Computed values

Q: What does harmonic transition-state theory on RPBE//rev-vdW-DF2 give for the dissociation of adsorbed O3 into adsorbed O2 and O on Ru(0001) at an EtCp precoverage of 1.3 nm⁻² (1.59 nm² cell) (remark: an adsorbed state may be short-lived; only a state on top of the layer, and a chemisorbed one may have been missed; no saddle, as the path falls straight to the products; may be too fast, as any rise to the separated fragments isn't counted; a reactant or product has no intact minimum; further bonds break past the saddle)?
A: The common logarithm of the rate constant of the back reaction in s⁻¹ per site, at 300 °C and unit coverages is -3.5.

Task: estimate the harmonic transition-state theory on optB88-vdW//rev-vdW-DF2 result for the dissociation step SiH3SiH(a) → SiH3(a) + SiH(a) on the Si-terminated (10-11) slab of hexagonal MoSi2 (remark: the same calculation in rev-vdW-DF2 missed its lab check on barriers; an earlier saddle may be higher).
Answer: common logarithm of the rate constant of the back reaction in s⁻¹ per site, at 300 °C and unit coverages 3.9

Q: What does harmonic transition-state theory on optB88-vdW//rev-vdW-DF2 give for H2(ads) → 2 H(ads) on Rh(211) with 15.0 preadsorbed H atoms per nm² (1.07 nm² cell) (remark: the same calculation in rev-vdW-DF2 missed its lab check on clean surfaces' barriers; getting through the layer probably has a higher barrier)?
A: The common logarithm of the rate constant of the back reaction in s⁻¹ per site, at 300 °C and unit coverages is 7.9 and the common logarithm of the reaction probability per surface collision from the gas phase at 300 °C, layer blocking not included is -2.2.

Task: estimate the harmonic transition-state theory on RPBE//rev-vdW-DF2 result for the reaction CH3CH2CH3* → CH3CH2CH2* + H* on Mo(110).
Answer: common logarithm of the rate constant of the back reaction in s⁻¹ per site, at 300 °C and unit coverages 1.4 and log10 of the fraction of gas-phase collisions with the surface that lead to reaction at 300 °C -13.7